When a (001) slab of monoclinic NaO3Cl (P2_1/m, monoclinic) (d_slab = 6.2 Å) is calculated with PBEsol, the mean nearest-neighbour distance is 1.705 Å, the separation of the film's two opposite outermost atomic planes is 5.201 Å and the min. internuclear distance is 1.478 Å.

When the neutral Mg vacancy (6-fold site) in hexagonal MgZn (P6_3/mmc, hexagonal) (supercell of 36 atoms, under zinc-rich conditions) is calculated with MACE-MPA-0 (machine-learned potential), the E_form is 0.24 eV.

We ran PBEsol on the (100) surface of WTiSi2 (Imm2) (6.2 Å film) and found that its mean nearest-neighbour distance is 2.494 Å, its separation of the film's two opposite outermost atomic planes is 4.525 Å and its min. internuclear distance is 2.459 Å.

We ran HSE06@PBE on a sheet of WSSe and found that its calculated widest band gap in the vicinity of the Fermi level is 2.192 eV and its calculated HOMO-LUMO gap is 2.192 eV.

We ran r2SCAN on RbLi2H3 (P-3m1) and found that its calculated minimum direct band gap is 2.904 eV.

When orthorhombic BaAg2SnSe4 (I222, orthorhombic) is calculated with HSE06@PBE, the calculated Eg is 0.93 eV. As measured, BaAg2SnSe4 (I222) has a band gap of 1.42 eV (orthorhombic).

We ran SCAN on SnSi3Ge4 (Cm) (remark: doubtful: it includes the strain energy of another functional's geometry) and found that its ΔHf is 0.07 eV atom⁻¹.

We ran PBEsol on orthorhombic HfMoO5 (Pmc2_1, orthorhombic) and found that its ΔHf is -2.41 eV atom⁻¹.

We ran LDA on a (100) slab of tetragonal indium (I4/mmm, tetragonal) (d_slab = 5.0 Å) (remark: doubtful) and found that its density of electronic states g(E) within roughly 0.2 eV on either side of the Fermi level is 0.563 states/eV per atom.

When Hf substituting for Ta in monoclinic yttrium tantalate (C2/m, monoclinic) (doped with 25% hafnium) is calculated with WC, the calculated widest band gap in the vicinity of the Fermi level is 3.712 eV and the calculated HOMO-LUMO gap is 0.156 eV. In the lab, undoped YTaO4 (phase not stated) shows an optical gap of 5.2 eV (luminescence excitation spectrum).

We ran PBE on the neutral Ga vacancy in CuAu-ordered InGaSb2 (32-atom supercell) (remark: doubtful) and found that its total magnetic moment per cell is 0.380 μ_B and its maximum spin magnetic moment on a single atom is 0.020 μ_B.

We ran PBE on a (010) slab of orthorhombic Si2As2O (Cmc2_1, orthorhombic) (d_slab = 12.6 Å) (remark: doubtful: it includes the strain energy of another functional's geometry) and found that its surface energy per unit area is 0.61 J m⁻².

We ran r2SCAN on cubic Co3Ru (Pm-3m, cubic) (remark: doubtful: it includes the strain energy of another functional's geometry) and found that its ΔH_mix from the Fm-3m end members Co and Ru is 116.8 meV atom⁻¹.

We ran PBE on Pb substituting for Sn (site 2 of 3) in trigonal SnSiC2 (P3m1, trigonal) (1-in-9 replacement) and found that its cell parameter a is 3.357 Å, its lattice constant c is 16.57 Å, its average distance from the dopant site to its 4 nearest neighbors is 2.213 Å and its atomic volume change ΔΩ/Ω0 is 0.790 %.

When orthorhombic Ru2CoCu (Pmmm, orthorhombic) is calculated with WC (remark: doubtful), the density of electronic states g(E) within roughly 0.2 eV on either side of the Fermi level is 1.357 states/eV per atom and the average Fermi velocity is 3.004 10⁵ m/s.

When Pb substituting for As (next to 3 Fe and 1 Zn) in Na4Fe3ZnAs4 (Pmm2) (12.5% Pb) is calculated with PBE, the cell parameter a is 3.984 Å, the unit-cell edge length b is 8.062 Å, the lattice constant c is 7.380 Å, the average distance from the dopant site to its 4 nearest neighbors is 2.761 Å and the atomic volume change ΔΩ/Ω0 is 3.941 %.

When the (11-20) surface of In3P2As (P3m1) (4.2 Å film) is calculated with LDA, the mean nearest-neighbour distance is 2.484 Å, the separation of the film's two opposite outermost atomic planes is 2.797 Å and the min. internuclear distance is 2.462 Å.

When Sn substituting for As in cubic Th4AsP3 (Im-3m, cubic) (1-in-4 replacement) is calculated with r2SCAN, the cell parameter a is 7.197 Å, the average distance from the dopant site to its 8 nearest neighbors is 3.178 Å and the atomic volume change ΔΩ/Ω0 is 1.490 %.

We ran PET-OMAD-S (machine-learned potential) on monoclinic HfTiS2Se2 (Pm, monoclinic) (remark: doubtful: it includes the strain energy of another functional's geometry) and found that its ΔHf is -1.34 eV atom⁻¹.

When the (100) surface of Ni2GaAs (Pmn21) (5.1 Å film) is calculated with PBEsol, the surface energy per unit area is 1.57 J m⁻².

We ran PBE+D3(BJ) on SnGeSSe3 (Pm) and found that its calculated HOMO-LUMO gap is 0.000 eV.

We ran PBEsol on Se substituting for As in hexagonal potassium arsenide (P6_3/mmc, hexagonal) (1-in-6 replacement) and found that its cell parameter a is 5.767 Å, its lattice constant c is 10.28 Å, its average distance from the dopant site to its 11 nearest neighbors is 3.629 Å and its atomic volume change ΔΩ/Ω0 is 1.378 %.

When a (110) slab of monoclinic Ga2PAs (C2/m, monoclinic) (d_slab = 7.6 Å) is calculated with PBE, the workfunction is 5.09 eV.

We ran LDA on a (010) slab of monoclinic W3Ge2Si4 (C2/m, monoclinic) (d_slab = 4.6 Å) and found that its workfunction is 4.92 eV.

When rhombohedral GeSb2Se2Te2 (R3m, rhombohedral) is calculated with LDA, the B0 is 46 GPa.

When Si substituting for B in rhombohedral MgB2SnO6 (R-3, rhombohedral) (doped with 25% silicon) is calculated with revTPSS (remark: doubtful), the total magnetic moment per cell is 0.440 μ_B and the maximum spin magnetic moment on a single atom is 0.177 μ_B.

We ran PBE on Hf4TiCrN6 (Cmmm) and found that its crystallographic density Dx is 11.22 g/cc, its mean nearest-neighbour distance is 2.168 Å, its cell parameter a is 4.462 Å, its unit-cell edge length b is 13.35 Å, its lattice constant c is 4.463 Å and its mean separation ⟨d⟩ between titanium and its 6 closest neighbors is 2.231 Å.

When a sheet of CdCl2-type magnesium chloride (4 layers thick) is calculated with r2SCAN+D4, the electron affinity (EA) is 1.85 eV.

When neutral antisite Sc on the Cd sublattice in rhombohedral ScCdInO4 (R3m, rhombohedral) (49-atom supercell) is calculated with PBE, the calculated widest band gap in the vicinity of the Fermi level is 1.579 eV and the calculated HOMO-LUMO gap is 0.000 eV.

When monoclinic Co2SiGe (P2_1, monoclinic) is calculated with SevenNet-l3i5+D3(BJ) (machine-learned potential), the max. Γ phonon freq. (computed cell) is 406.0 cm-1 and the mixing energy relative to CoSi and CoGe in the P213 structure is 12.90 meV atom⁻¹.

When tetragonal KAlTe2 (I4/mcm, tetragonal) is calculated with LDA (remark: doubtful: it includes the strain energy of another functional's geometry), the ΔHf is -0.83 eV atom⁻¹.

We ran LDA on L12 lanthanum tristannide and found that its density of electronic states g(E) within roughly 0.4 eV on either side of the Fermi level is 0.562 states/eV per atom.